otherwise hydrogen-saturated 2×1 silicon (001) surface, band of the bend of GeH bonded to three Si (2 modes per cell) at the reacting site after the step Cl* + H* → HCl(g) (with one atom from each of two neighbouring top atoms that aren't dimerised (SiH-Cl and GeH-H); each site atom also has an outer H), 2.4 nm² supercell / GGA-PBEsol (remark: not checked against measurements; the product may have lower forms) / infrared intensity (per cell, field normal to the surface): 0.1 km/mol
4H-SiC (P63mc), Ni(i), global-minimum configuration found for each charge state / r2SCAN meta-GGA (remark: not checked against measurements) / transition level above valence band (+1/0): 0.24 eV / pressure coefficient of the transition level's height above the valence band (+1/0): -4 meV/GPa / pressure coefficient of the transition level's depth below the conduction band (+1/0): 6 meV/GPa
elementary step AlF3* + * → AlF2* + F* on Ir(111) / rev-vdW-DF2 (remark: this method puts whole depositions too far uphill) / reaction energy (each species adsorbed separately): 1.04 eV
CoHfAs (Pnma), r2SCAN-optimized geometry with lattice parameters b < a < c / GGA-PBEsol (remark: its Fermi surface is small, so slight doping could change this greatly) / ballistic conductance per area (across the (111) plane): 0.0490 ×10¹⁵ S/m²
a-InGaZnO4 model prepared by cooling at 3 K/ps, O atom (bonded to 1 In, 1 Ga and 1 Zn; 3.69 Å from the defect) at interstitial H (charge -1; as a hydroxyl; nearest metals Ga at 2.5 Å, Zn at 2.5 Å, In at 2.6 Å, In at 2.6 Å and Zn at 3.3 Å) / r2SCAN meta-GGA (remark: such values missed their lab check; a learned potential made the glass; it may ionize in a larger cell; metals trap two of the electrons, and in HSE06 such forms are almost never as stable as charge +1) / quadrupole coupling C_Q of ¹⁷O: 4.23 MHz / field-gradient asymmetry η: 0.29
LiAl3 (Pm-3m), site-exchange disorder, degree of long-range order η = 0.00, 1 for perfect order, 0 for a random alloy / GGA-PBEsol / root-mean-square displacement of the atoms from their lattice sites: 0.04 Å / largest principal strain against the perfect crystal at equal volume (in any cell, uncertain by up to 2 points): 0.5 %
cation–anion codoped Pca2₁ ZrO2 (V on 12.5% of cation sites, N on 6.25% of anion sites), relaxed lattice parameters and positions (zero stress), one Zr28V4O60N4 SQS, no configurational averaging / r2SCAN+rVV10 (remark: the polar phase is strongly distorted; a more distorted form of the stress-free polar phase is lower) / density: 5.772 g/cm³ / effective polar phonon frequency: 288 cm-1
amorphous 3:1:2 indium-gallium-zinc oxide, O atom (bonded to 3 In and 1 Ga; to 2 In and 1 Ga without the defect; 2.49 Å from the defect) at interstitial H (charge -1; as H on metal; nearest metals Zn at 1.7 Å, In at 1.9 Å, Ga at 2.4 Å, Zn at 3.2 Å and In at 3.3 Å) / HSE06 on r2SCAN geometries (remark: such values missed their lab check; a learned potential made the glass; usually not the lowest form at this charge) / quadrupole coupling C_Q of ¹⁷O: -3.44 MHz
hydrogenated amorphous silicon carbonitride (SiCN:H) with 39% H (modelled as Si36N22C28H54), one NO molecule, at one cell's lowest site, centred 2.31 Å from the nearest atom of the undisturbed glass, closest contact N to H 2.27 Å / r2SCAN+rVV10 (remark: not checked against measurements; the glass is a bond-switching model; the search can miss sites where the gas takes an electron or reacts) / solution energy (from the free gas, negative if bound): -0.28 eV / zero-point correction to the solution energy: 0.03 eV
elementary step CH3NCCH2* → CH3N* + CH2C* on the Ru/Si-terminated (110) surface of RuSi in the CsCl structure type / RPBE//rev-vdW-DF2 / activation barrier from the adsorbed reactant: 0.99 eV / energy of the transition state relative to the gas-phase reactant: 0.48 eV
beta-Si3N4, Sb(Si) / DD-RSH-CAM (remark: a charge may not be stable; this method missed its lab check) / transition level above valence band (-1/-2): 5.81 eV / transition level below conduction band (-1/-2): 1.08 eV / transition level above valence band (-2/-3): 5.83 eV / transition level below conduction band (-2/-3): 1.05 eV
an isolated pair of neutral C and Sr atoms, lowest electronic state found, relative to the separate atoms / scalar-relativistic CCSD(T) (remark: not checked against measurements) / interaction energy (0.4 Å apart): 955.0 eV / interaction energy (0.45 Å apart): 692.3 eV / interaction energy (0.5 Å apart): 514.9 eV / interaction energy (0.6 Å apart): 303.1 eV / interaction energy (0.7 Å apart): 186.1 eV / interaction energy (0.8 Å apart): 114.1 eV